ωB97X-D3(BJ) run on gaseous SbO(OH)⁺, doublet, cation of: hydroxooxoantimony finished: Hirshfeld charge on the Sb atom = 1.09 e, Hirshfeld charge on the lone O on the central Sb = -0.09 e, Hirshfeld charge on the hydroxo ligand = 0.00 e, Hirshfeld spin population on the Sb atom = 0.01, Hirshfeld spin population on the lone O on the central Sb = 0.94, Hirshfeld spin population on the hydroxo ligand = 0.04
DFT-r2SCAN run on added Cu atom in a-HfAl2O5, charge state q = +2, lowest-energy site per supercell, averaged over supercells (remark: a learned potential made the glass) finished: Bader charge of Cu = 1.13 e, net spin moment = 1 μB
r2SCAN+rVV10 run on Ba-doped tetragonal (P42/nmc) ZrO2 with Ba on 3.12% of cation sites and compensating vacancies on 1.56% of O sites, Zr31BaO63 SQS supercell, one configuration, matched to the polar phase's (111) plane at +1% biaxial strain, own lowest-energy orientation (remark: the tetragonal cell is distorted, and is tetragonal only on average) finished: mean Bader charge of Ba = 1.54 e, mean Bader charge of Zr = 2.69 e, mean Bader charge of O = -1.35 e
scalar-relativistic LDA run on isolated neutral Nb–Sb atom pair, collision treated classically, repulsive wall only, lowest state found, as a function of relative translational energy (remark: not checked against measurements) finished: momentum-transfer cross section (at 100 eV) = 5.38 Å², momentum-transfer cross section (at 300 eV) = 3.38 Å², momentum-transfer cross section (at 1000 eV) = 1.87 Å², momentum-transfer cross section (at 3000 eV) = 1.01 Å²
LAK on r2SCAN geometries run on a-InGaZnO (In:Ga:Zn = 4:1:1), O atom (bonded to 4 In; 3.42 Å from the defect) at an O vacancy holding one H (charge -1; as H on metal; the missing O was bonded to 2 In and 1 Ga; nearest metals In at 1.7 Å, In at 1.8 Å, In at 2.1 Å, In at 3.0 Å and In at 3.6 Å) (remark: such values missed their lab check; a learned potential made the glass; it may ionize in a larger cell; metals trap two of the electrons, and in HSE06 such forms are almost never as stable as charge +1; the sign means little, as η is near 1) finished: quadrupole coupling C_Q of ¹⁷O = 2.77 MHz
ωB97M-V//ωB97X-D3(BJ) run on gas-phase dissociation Htfac⁻ → CH3C(O)CHCCF3 + OH⁻, parent molecule: trifluoroacetylacetone (enol) (remark: not checked against measurements) finished: dissociation energy at 0 K = 4.26 eV
ωB97M-V//r2SCAN+rVV10 run on α-AlF3(01-12), five-coordinated site, reaction Al* + 3 F* + Al(CH3)3(g) → Al vacancy + AlF2(CH3)(g) + AlF(CH3)2(g) at a top Al atom (originally bonded to 5 F), 1.92 nm² supercell (remark: r2SCAN+rVV10 missed its lab check on which materials etch) finished: overall reaction energy per atom removed = 5.04 eV
LAK run on SrPd2P2 (space group I4/mmm), geometry optimized at the r²SCAN level finished: product ρλ of resistivity and mean free path (constant mean free path, along a) = 16.7 ×10⁻¹⁶ Ω m², product ρλ of resistivity and mean free path (constant mean free path, along c) = 10.2 ×10⁻¹⁶ Ω m², product ρλ of resistivity and mean free path (constant mean free path, from the conductivity's mean over directions) = 13.8 ×10⁻¹⁶ Ω m²
CCSD(T)//ωB97X-D3(BJ) run on the gas-phase dissociative ionization e⁻ + GaMe2 → GaMe + CH3⁺ + 2 e⁻ (remark: not checked against measurements) finished: thermochemical threshold energy at 0 K = 11.16 eV
CCSD(T)//ωB97X-D3(BJ) run on dissociative ionization of gas-phase FCN by electron impact to give CN⁺ + F + 2e⁻, parent molecule: cyanogen fluoride finished: thermochemical threshold energy at 0 K = 19.19 eV
DFT-PBEsol run on polar orthorhombic (Pca21) HfO2 with Fe on 12.5% of the cation sites and compensating vacancies on 3.12% of the O sites, no applied stress, random alloy modelled by one Hf28Fe4O62 SQS, single-domain, axis convention: 1 the longest axis, 3 parallel to P on the fluorite-referenced branch (remark: not checked against measurements; the gap is narrow, which makes responses unsure) finished: elastic constant C11 = 304 GPa, elastic constant C22 = 347 GPa, elastic constant C33 = 351 GPa, elastic constant C23 = 118 GPa, elastic constant C13 = 89 GPa, elastic constant C12 = 117 GPa
transition-state theory on PBEsol with r2SCAN+rVV10's prefactor run on single Ru adatom on Cu(100) with Ir in a quarter of its top layer (remark: not checked against measurements; the adatom is metastable, as it's lower once it enters or rearranges the surface; the added element's arrangement is assumed) finished: rate per path of hopping in the easiest direction (25 °C) = 5.4e-07 s⁻¹, rate per path of hopping in the easiest direction (100 °C) = 0.0034 s⁻¹, rate per path of hopping in the easiest direction (250 °C) = 71 s⁻¹, rate per path of hopping in the easiest direction (400 °C) = 18000 s⁻¹
HSE06 on r2SCAN geometries run on a-InGaZnO (In:Ga:Zn = 3:1:1), In atom (neighbours O at 2.03, 2.03, 2.14, 2.23 and 2.23 Å; nearest metal Ga at 3.05 Å; 2.49 Å from the defect) at an O vacancy (charge +2; the missing O was bonded to 2 In and 2 Zn; nearest metals Zn at 2.2 Å, In at 2.4 Å, In at 2.5 Å, Zn at 2.7 Å and Ga at 3.4 Å) (remark: such values missed their lab check, which had only other elements; a learned potential made the glass) finished: quadrupole coupling C_Q of ¹¹⁵In = -326 MHz, field-gradient asymmetry η = 0.24
RPBE run on single Hf adatom on the Al/Hf-terminated surface of the CrB-type HfAl(001) slab, bulk-terminated surface (remark: not checked against measurements; its lowest form is Hf on Al's site plus Al adatom; uses lower magnetic states in which it wasn't relaxed; this ideal face wouldn't be stable in equilibrium) finished: effective formation energy (against the bulk, stoichiometric crystal at 300 °C) = 0.04 eV
ωB97X-D3(BJ) run on intermediate minimum on the potential energy surface for the gas-phase ligand exchange ScBr3 + AlH3 → ScHBr2 + AlH2Br, on the singlet surface, new bonds made with the old ones still present finished: Al-Br distance (bond that the reaction forms) = 2.48 Å, Al-Br Mayer bond order (bond that the reaction forms) = 0.56
DFT-HSE06 run on HfZrO4 (space group Cmmm), C_i defect finished: distance from the C atom to its nearest neighbour, O (charge +4) = 1.40 Å, distance from the C atom to its nearest neighbour, O (charge -2) = 1.54 Å